Calculated properties

Formula	Symmetry	Case	Theory	Mean density of states in a window of roughly ±0.2 eV centred on EF [states/eV per atom]
BaCaZn	No. 107	(100) slab, t_film = 13.5 Å	PBEsol	1.004
NbRhNi	No. 38	(100) slab, t_film = 13.5 Å	PBEsol	0.729
Zr₆Ga₂Al	No. 189	(101̄0) slab, t_film = 6.5 Å	HSE06	1.338
MgScAu2	P63/mmc	-	vdW-DF2	0.693